Calculated properties

Task: estimate the AMSET (on r²SCAN's bands) result for Al₃GaLiAs₃Se₂ (Imm2) (light: 520, lifetime: 1, gap: HSE06, bands: semilocal).
Answer: electron mobility μ_n in the solar cell 404.5 cm²/(V s) and hole mobility μ_p in the solar cell 58.4 cm²/(V s)

Q: What does AMSET (on r²SCAN's bands) give for InZnCdLiTe₄ (I4̄) (light: lamp, lifetime: 1, gap: HSE06, bands: semilocal, shift: -0.07) (remark: with an input set by hand)?
A: The electron mobility μ_n in the solar cell is 280.0 cm²/(V s) and the hole mobility μ_p in the solar cell is 39.9 cm²/(V s).

Q: What does AMSET (on r²SCAN's bands) give for Li2Mg4BiSbTe2 (Cm) (light: sun, lifetime: 1, gap: HSE06, bands: semilocal)?
A: The electron mobility μ_n in the solar cell is 122.4 cm²/(V s) and the hole mobility μ_p in the solar cell is 116.0 cm²/(V s).

Q: What does AMSET (on r²SCAN's bands) give for GaSc₂Ba₃LiAs₂O₅ (I4̄m2) (light: sun, lifetime: 1, gap: G0W0, bands: semilocal)?
A: The electron mobility μ_n in the solar cell is 45.0 cm²/(V s) and the hole mobility μ_p in the solar cell is 18.2 cm²/(V s).

Task: estimate the AMSET (on r²SCAN's bands) result for ordered Mg₀.₂Zn₀.₈Te (R3m) (light: 520, lifetime: 1, gap: HSE06, bands: semilocal).
Answer: electron mobility μ_n in the solar cell 550.3 cm²/(V s) and hole mobility μ_p in the solar cell 69.7 cm²/(V s)

Task: estimate the AMSET (on r²SCAN's bands) result for crocoite (lead chromate) (light: 405, lifetime: 1, gap: HSE06, bands: semilocal).
Answer: electron mobility μ_n in the solar cell 1.9 cm²/(V s) and hole mobility μ_p in the solar cell 2.9 cm²/(V s)

Task: estimate the AMSET (on r²SCAN's bands) result for Ag₂BaSe₂ (I4₁/amd) (light: 405, lifetime: 1, gap: HSE06, bands: semilocal).
Answer: electron mobility μ_n in the solar cell 24.2 cm²/(V s) and hole mobility μ_p in the solar cell 9.3 cm²/(V s)

Q: What does AMSET (on r²SCAN's bands) give for SnIn₂MgP₄ (I4̄2m) (light: sun, lifetime: 1, gap: HSE06, bands: semilocal)?
A: The electron mobility μ_n in the solar cell is 1248.5 cm²/(V s) and the hole mobility μ_p in the solar cell is 89.6 cm²/(V s).

Q: What does AMSET (on r²SCAN's bands) give for MgSb2S4 (Pbam)?
A: The electron mobility μ_n in the solar cell is 48.8 cm²/(V s) and the hole mobility μ_p in the solar cell is 9.4 cm²/(V s).

Task: estimate the AMSET (on r²SCAN's bands) result for MgZn2Se3 (Cc).
Answer: electron mobility μ_n in the solar cell 290.6 cm²/(V s) and hole mobility μ_p in the solar cell 25.7 cm²/(V s)

Q: What does AMSET (on r²SCAN's bands) give for ZnGaAlAs2S (Pmn21) (light: 638, lifetime: 1, gap: HSE06, bands: semilocal)?
A: The electron mobility μ_n in the solar cell is 1011.9 cm²/(V s) and the hole mobility μ_p in the solar cell is 234.1 cm²/(V s).

Q: What does AMSET (on r²SCAN's bands) give for MgZnTe2 (P-4m2) (light: 520, lifetime: 1, gap: G0W0, bands: semilocal)?
A: The electron mobility μ_n in the solar cell is 308.0 cm²/(V s) and the hole mobility μ_p in the solar cell is 35.9 cm²/(V s).